Computed values

rutile GeO2 (P42/mnm), Ag substituting for Ge, 1 in 8 by DFT (PBE) → calculated gap between filled and empty levels 0.000 eV
InGa3O6 (R3) by DFT-LDA → lattice constant a 5.090 Å, lattice constant c 13.56 Å
Sn<sub>2</sub>Si<sub>5</sub>Ge<sub>7</sub> (Imm2), neutral H interstitial defect, 28-site supercell, all Δμ = 0 relative to the elemental phases by r²SCAN+rVV10 (remark: doubtful: it includes the strain energy of another functional's geometry) → formation energy 1.39 eV
Al<sub>2</sub>GaAs<sub>3</sub> (Cm) by r²SCAN+rVV10 → calculated widest gap near the Fermi level 1.718 eV, calculated gap between filled and empty levels 1.718 eV